Calculated properties

r2SCAN gives intermetallic Ni₂Pt₂Cu (#71) a partial DOS of Ni 3d states at E_F per eV and Ni atom of 0.90, a partial DOS of Pt 5d states at E_F per eV and Pt atom of 0.62 and a partial DOS of Cu 3d states at E_F per eV and Cu atom of 0.25.
r2SCAN gives intermetallic TiNiAu (#107) a partial DOS of Ti 3d states at E_F per eV and Ti atom of 0.61, a partial DOS of Ni 3d states at E_F per eV and Ni atom of 0.25 and a partial DOS of Au 5d states at E_F per eV and Au atom of 0.042.